Calculated properties

Q: What does ωB97X-D3(BJ) give for the transition state for Si(OCH3)3(CH2CH2CH3) + cyclo[OSiH2OSiH2OSiH2] → Si(OCH3)2(CH2CH2CH3)(OSiH2OSiH2OSiH2OCH3) in the gas phase (singlet path, step 2 of 2; second reactant: a molecular model of a siloxane ring of three Si; surface modeled: silica)?
A: The Si-O distance (shorter bond that the reaction breaks) is 1.84 Å, the Si-O Mayer bond order (shorter bond that the reaction breaks) is 0.67, the Si-O distance (longer bond that the reaction breaks) is 1.86 Å, the Si-O Mayer bond order (longer bond that the reaction breaks) is 0.64, the internuclear distance R(Si–O) for the shorter bond formed on going from reactants to products is 1.74 Å and the MBO of the shorter Si–O bond formed by the reaction is 0.82.

Task: estimate the B3LYP-D4/C-PCM result for the second transition state in the aqueous cleavage of the Si-O bond of Si(OSiH3)2(OH)-OSiH3 (a cluster model of SiO2) by acetic acid (3 further explicit waters, etchant at 1 mol/L, associative path; at this point: H transfer).
Answer: Si-O bond distance (bond to the leaving group) 1.809 Å and magnitude of the imaginary wavenumber 517 cm^-1

Q: What does B3LYP-D4/C-PCM give for the aqueous Si–O cleavage intermediate of Si(OH)3-OSiF3 (cluster model for SiO2) with F⁻ as the attacking species (3 further explicit waters, etchant at 1 mol/L, associative path; at this point: adduct)?
A: The Si-O bond distance (bond to the leaving group) is 1.765 Å, the new-bond length d(Si–F) is 1.737 Å and the ∠(new ligand–central atom–leaving group) is 179 degrees.

Q: What does B3LYP-D4/C-PCM give for the second transition state in the aqueous cleavage of the Si-O bond of Si(CH3)-O at a corner of the cage Si4O6, whose other corners bear H (a cluster model of a low-k organosilicate) by F⁻ (3 further explicit waters, etchant at 1 mol/L, associative path; at this point: Si-O breaks)?
A: The Si-O bond distance (bond to the leaving group) is 2.215 Å and the magnitude of the imaginary wavenumber is 152 cm^-1.

Q: What does ωB97X-D3(BJ) give for gaseous SiOClBr⁻ (doublet, anion of: bromochlorooxosilicon)?
A: The Si–O interatomic distance is 1.542 Å, the Si–Cl interatomic distance is 2.154 Å, the Si–Br interatomic distance is 2.342 Å, the θ_Br-Si-Cl is 100 degrees, the θ_Br-Si-O is 115 degrees and the θ_Cl-Si-O is 115 degrees.

Q: What does B3LYP-D4/C-PCM give for the first intermediate in the aqueous cleavage of the Si-O bond of Si(OPO(OH)2)(OSiH3)2-OSiH3 (a cluster model of SiO2) by HF (3 further explicit waters, etchant at 1 mol/L, associative path; at this point: adduct)?
A: The Si-O bond distance (bond to the leaving group) is 1.667 Å, the new-bond length d(Si–F) is 1.746 Å and the ∠(new ligand–central atom–leaving group) is 90 degrees.

Q: What does B3LYP-D4/C-PCM give for the second transition state in the aqueous cleavage of the Si-O bond of Si(OH)3-OSi(OH)3 (a cluster model of SiO2) by water (4 further explicit waters, in pure water, associative path; at this point: Si-O breaks and H transfer)?
A: The Si-O bond distance (bond to the leaving group) is 1.939 Å and the magnitude of the imaginary wavenumber is 541 cm^-1.

Task: estimate the B3LYP-D4/C-PCM result for the first intermediate in the aqueous cleavage of the Si-O bond of Si(OH)2-O in the ring Si(OH)2O(SiH2O)2 (a cluster model of strained SiO2) by water (3 further explicit waters, in pure water, associative path; at this point: adduct).
Answer: Si-O bond distance (bond to the leaving group) 1.658 Å

Q: What does B3LYP-D4/C-PCM give for the first transition state in the aqueous cleavage of the Si-O bond of Si(OSiH3)2F-OSiH3 (a cluster model of SiO2) by F⁻ (3 further explicit waters, etchant at 1 mol/L, associative path; at this point: Si-F forms)?
A: The Si-O bond distance (bond to the leaving group) is 1.621 Å, the magnitude of the imaginary wavenumber is 97 cm^-1, the bond-forming Si–F distance is 2.350 Å and the angle between the incoming and leaving groups at the reaction center is 79 degrees.

Q: What does B3LYP-D4/C-PCM give for the first transition state in the aqueous cleavage of the Si-O bond of Si(OH)3-OSiH3 (a cluster model of SiO2) by two HF (3 further explicit waters, etchant at 1 mol/L, its parts already together, associative path; at this point: Si-F forms and H transfer)?
A: The Si-O bond distance (bond to the leaving group) is 1.677 Å, the magnitude of the imaginary wavenumber is 141 cm^-1, the bond-forming Si–F distance is 2.165 Å and the angle between the incoming and leaving groups at the reaction center is 178 degrees.

Q: What does B3LYP-D4/C-PCM give for TS3 for Si–O cleavage by HF in the SiO2 cluster model Si(OSiH3)(OH)2-OSiH3 in aqueous solution (2 further explicit waters, etchant at 1 mol/L, associative path; at this point: Si-O breaks)?
A: The Si-O bond distance (bond to the leaving group) is 2.289 Å and the magnitude of the imaginary wavenumber is 151 cm^-1.

Q: What does B3LYP-D4/C-PCM give for aqueous Si(CH3)3-OSi(CH3)2(OSi(CH3)3) (prior to attack on the bond marked by the dash)?
A: The Si-O bond distance (bond to the leaving group) is 1.665 Å.

Task: estimate the B3LYP-D4/C-PCM result for the transition state of the first step in aqueous-phase Si-O cleavage of the SiO2 model compound Si(OSiH3)(OH)2-OH by F⁻ (3 further explicit waters, etchant at 1 mol/L, associative path; at this point: Si-F forms).
Answer: Si-O bond distance (bond to the leaving group) 1.652 Å, magnitude of the imaginary wavenumber 179 cm^-1, bond-forming Si–F distance 2.234 Å and angle between the incoming and leaving groups at the reaction center 85 degrees

Task: estimate the B3LYP-D4/C-PCM result for the first transition state in the aqueous cleavage of the Si-O bond of Si(OH)3-OH by acid hydrolysis with H3O⁺ (3 further explicit waters, etchant at 1 mol/L, associative path; at this point: Si-O forms and H transfer).
Answer: Si-O bond distance (bond to the leaving group) 1.769 Å, magnitude of the imaginary wavenumber 530 cm^-1, bond-forming Si–O distance 2.034 Å and angle between the incoming and leaving groups at the reaction center 176 degrees

Task: estimate the B3LYP-D4/C-PCM result for the first transition state in the aqueous cleavage of the Si-O bond of Si(OSi(OH)3)2F-OSi(OH)3 (a cluster model of SiO2) by water (helped by H3PO4) (3 further explicit waters, etchant at 1 mol/L, associative path; at this point: Si-O forms).
Answer: Si-O bond distance (bond to the leaving group) 1.625 Å, magnitude of the imaginary wavenumber 109 cm^-1, bond-forming Si–O distance 2.229 Å and angle between the incoming and leaving groups at the reaction center 80 degrees

Q: What does B3LYP-D4/C-PCM give for the first intermediate in the aqueous cleavage of the Si-O bond of SiF3-OSiH3 (a cluster model of SiO2) by HO2⁻ (keeping its O-O bond) (3 further explicit waters, etchant at 1 mol/L, associative path; at this point: adduct)?
A: The Si-O bond distance (bond to the leaving group) is 1.657 Å.

Q: What does B3LYP-D4/C-PCM give for the first intermediate in the aqueous cleavage of the Si-O bond of Si(OSiH3)F2-OSiH3 (a cluster model of SiO2) by HO2⁻ (keeping its O-O bond) (3 further explicit waters, etchant at 1 mol/L, associative path; at this point: adduct)?
A: The Si-O bond distance (bond to the leaving group) is 1.679 Å.

Q: What does ωB97X-D3(BJ) give for the reactant complex of the gas-phase reaction Al(CH3CH(CH3)O)(CH3)2 + Si(OH)(OSiH3)3 → Al(CH3)2(OH) + Si(OSiH3)3(OCH(CH3)2) (singlet; second reactant: a molecular model of a lone silanol; surface modeled: silica)?
A: The r(Si–O) for the bond made in the reaction is 2.98 Å and the MBO(Si–O) for the bond formed during the reaction is 0.00.

Task: estimate the B3LYP-D4/C-PCM result for the intermediate in the aqueous cleavage of the Si-O bond of Si(OH)-O at a corner of the cube Si8O12, whose other corners bear H (a cluster model of SiO2) by HF (3 further explicit waters, etchant at 1 mol/L, associative path; at this point: adduct).
Answer: Si-O bond distance (bond to the leaving group) 1.676 Å, new-bond length d(Si–F) 1.870 Å and ∠(new ligand–central atom–leaving group) 85 degrees

Task: estimate the B3LYP-D4/C-PCM result for the second transition state in the aqueous cleavage of the Si-O bond of Si(OSi(OH)3)2F-OSi(OH)3 (a cluster model of SiO2) by water (helped by H3PO4) (3 further explicit waters, etchant at 1 mol/L, associative path; at this point: H transfer).
Answer: Si-O bond distance (bond to the leaving group) 1.649 Å and magnitude of the imaginary wavenumber 478 cm^-1

Q: What does B3LYP-D4/C-PCM give for the first transition state in the aqueous cleavage of the Si-O bond of Si(OSiH3)2(CH3)-OSiH3 (a cluster model of a low-k organosilicate) by water (helped by H2SO4) (3 further explicit waters, etchant at 1 mol/L, its parts already together, associative path; at this point: Si-O forms and 2 H transfers)?
A: The Si-O bond distance (bond to the leaving group) is 1.860 Å, the magnitude of the imaginary wavenumber is 511 cm^-1, the bond-forming Si–O distance is 1.936 Å and the angle between the incoming and leaving groups at the reaction center is 175 degrees.

Q: What does B3LYP-D4/C-PCM give for the second transition state in the aqueous cleavage of the Si-O bond of Si(OH)-O at a bridgehead of the cage Si(OSiH2O)3SiH (a cluster model of SiO2) by H3PO4 (3 further explicit waters, etchant at 1 mol/L, associative path; at this point: Si-O breaks and H transfer)?
A: The Si-O bond distance (bond to the leaving group) is 1.913 Å and the magnitude of the imaginary wavenumber is 558 cm^-1.

Q: What does ωB97X-D3(BJ) give for the transition state of the gas-phase silylation Ru(acac)2(CO)2 + Si2H6 → Ru(SiH3)(acac)(CO)2 + SiH3OC(CH3)(CHC(CH3)(O)) (singlet path; acac: acetylacetonate)?
A: The r(Si–O) for the bond being formed is 2.56 Å and the Mayer bond order of the forming Si-O bond is 0.04.

Q: What does B3LYP-D4/C-PCM give for the third intermediate in the aqueous cleavage of the Si-O bond of SiF3-OSi(NH2)3 (a cluster model of silicon oxynitride) by water (helped by H3PO4) (3 further explicit waters, etchant at 1 mol/L, associative path; at this point: adduct)?
A: The Si-O bond distance (bond to the leaving group) is 1.782 Å.

Task: estimate the B3LYP-D4/C-PCM result for the intermediate in the aqueous cleavage of the Si-O bond of Si(OSiH3)3-OH (a cluster model of SiO2) by OH⁻ (3 further explicit waters, etchant at 1 mol/L, associative path; at this point: adduct).
Answer: Si-O bond distance (bond to the leaving group) 1.698 Å

Task: estimate the ωB97X-D3(BJ) result for the gas-phase reaction Si(OCH3)3(CH2CH2CH3) + cyclo[OSiH2OSiH2OSiH2OSiH2] → Si(OCH3)2(CH2CH2CH3)(OSiH2OSiH2OSiH2OSiH2OCH3) (second reactant: a molecular model of a siloxane ring of four Si; surface modeled: silica).
Answer: length of the reacting Si–O bond in the first reactant 1.64 Å, Mayer bond order of the reacting Si-O bond in the first reactant 1.21, Hirshfeld atomic charge on silicon in reactant 1 0.51 e, internuclear distance of the reacting Si–O bond in the second reactant 1.63 Å, BO_Mayer(Si–O) of the reacting bond in reactant 2 1.12 and Hirshfeld charge q(Si) at the reaction centre of the second reactant 0.5 e

Task: estimate the B3LYP-D4/C-PCM result for the first transition state of Si-O bond breaking in the aqueous etching of SiO2 by H3PO4 (modeled with the Si(OSiH3)(OH)F-OSiH3 cluster) (3 further explicit waters, etchant at 1 mol/L, associative path; at this point: Si-O forms).
Answer: Si-O bond distance (bond to the leaving group) 1.625 Å, magnitude of the imaginary wavenumber 92 cm^-1, bond-forming Si–O distance 2.176 Å and angle between the incoming and leaving groups at the reaction center 84 degrees

Task: estimate the B3LYP-D4/C-PCM result for the second transition state in the aqueous cleavage of the Si-O bond of Si(OSiH3)2F-OSiH3 (a cluster model of SiO2) by water (helped by ethylenediamine) (3 further explicit waters, etchant at 1 mol/L, associative path; at this point: H transfer).
Answer: Si-O bond distance (bond to the leaving group) 1.823 Å and magnitude of the imaginary wavenumber 777 cm^-1

Q: What does B3LYP-D4/C-PCM give for the intermediate in the aqueous cleavage of the Si-O bond of Si(OH)2F-OSiH3 (a cluster model of SiO2) by HF2⁻ with NH4⁺ (3 further explicit waters, etchant at 1 mol/L, its parts already together, associative path; at this point: adduct)?
A: The Si-O bond distance (bond to the leaving group) is 1.659 Å.

Q: What does B3LYP-D4/C-PCM give for TS2 of the aqueous Si(OSiH3)F2-OSiH3 + H2O reaction (Si–O cleavage, cluster model of SiO2) (3 further explicit waters, in pure water, associative path; at this point: H transfer)?
A: The Si-O bond distance (bond to the leaving group) is 1.659 Å and the magnitude of the imaginary wavenumber is 293 cm^-1.

Q: What does ωB97X-D3(BJ) give for the transition state of the gas-phase reaction Al(CH3CH(CH3)O)(CH3)2 + Si(NH2)4 → Al(CH3)2(NH2) + Si(NH2)3(OCH(CH3)2) (singlet path, step 2 of 2; second reactant: a molecular model of an amino group; surface modeled: silicon nitride)?
A: The r(Si–O) for the bond made in the reaction is 1.72 Å and the MBO(Si–O) for the bond formed during the reaction is 0.84.

Task: estimate the B3LYP-D4/C-PCM result for the first transition state in the aqueous cleavage of the Si-O bond of Si(OSiH3)2(CH3)-OSiH3 (a cluster model of a low-k organosilicate) by acid hydrolysis with H3O⁺ (3 further explicit waters, etchant at 1 mol/L, associative path; at this point: Si-O forms and H transfer).
Answer: Si-O bond distance (bond to the leaving group) 1.827 Å, magnitude of the imaginary wavenumber 489 cm^-1, bond-forming Si–O distance 2.059 Å and angle between the incoming and leaving groups at the reaction center 173 degrees